## intermetallic Gd5Rh11 (F-43m, no. 216)
r2SCAN results
calculated energy gap: 0.00 eV

## cubic Laves phase yttrium dialuminide
r2SCAN results
atomic volume: 20.2 Å^3/atom